rhombohedral Hf5Ta7C8 [R3m] was studied in r2SCAN, where its volume equals 13.4 Å³/atom.

rhombohedral Ba3SrCa3 [R3] was studied in r2SCAN, where its density equals 2.69 g/cm³, its energy above competing phases equals 33 meV/atom, its cohesive energy equals 2.00 eV/atom and its states at Fermi level equals 0.90 per eV per atom.

Ag2ZnSiO4 [Pc] was studied in r2SCAN, where its density equals 5.97 g/cm³, its energy above competing phases equals 15 meV/atom and its cohesive energy equals 4.51 eV/atom.

Within r2SCAN+U, triclinic Mn4Ti3Ge5O20 [P-1] is found to have a net magnetic moment of 0.00 μB/atom.

Within r2SCAN+U, tetragonal ordered Hf0.25Ti0.75O2 [P-4m2] is found to have a net magnetic moment of 0.00 μB/atom.

monoclinic Na2Mg3F8 [C2/m] was studied in BSE on r2SCAN, where its linear dichroism of the F K edge equals 0.70 Mb and its depth of the F K edge's first peak under the conduction band by the Bethe-Salpeter equation equals 0.8 eV.

Within r2SCAN, the (102) surface of ScAsS [P4/nmm] is found to have a surface energy of 0.21 J/m2.

As2Te2S [R-3m] was studied in a fit to the RPA's screening (on r2SCAN's bands), where its inverse range of the screening equals 1.22 Å⁻¹.

Within r2SCAN, from the optical spectrum, cubic Y4CuGa12 [Im-3m] is found to have a plasma energy of the free electrons of 4.29 eV.

Li2Ti3Pd2AgIn3 [Imm2] was studied in HSEsol, where its computed band gap equals 0.57 eV.

Within r2SCAN, orthorhombic ZrMo2N4 [Pnnm] is found to have a formation energy of -1.07 eV/atom.

Within r2SCAN+rVV10, trigonal Sn3SbAs2(01-11) [P-3m1] is found to have a work function of 4.61 eV.